Calculated properties

the MoPd/silica interface was studied in r²SCAN (remark: a learned potential made the glass), where its effective workfunction Φ_eff equals 4.523 eV, its vacuum work function of the electrode cleaved from the insulator equals 4.460 eV and its work of adhesion Wad for rigid separation equals 0.649 J m-2.